Calculated properties

O vacancy decorated with 2 F atoms near the amorphous HfO2/amorphous InGaZnO4 interface, 0.0 Å into the amorphous HfO2 from interface 1 / hybrid DFT (HSE06) (remark: one site in one model; includes a wider rearrangement of the stack; a lower structure may be missing; not checked against measurements) / dissociation energy into 2 separate interstitial F atoms 5.5 Å into amorphous HfO2 (positive if bound), Fermi level at the valence band maximum of amorphous InGaZnO4: -3.30 eV / binding energy relative to 2 separated F interstitials 5.5 Å deep in amorphous HfO2 (positive for binding), with the Fermi level at the a-InGaZnO4 midgap: -0.68 eV / interstitial-F binding energy (positive if bound) relative to 2 separate F_i 5.5 Å into amorphous HfO2, Fermi energy at the a-InGaZnO4 CBM: 0.62 eV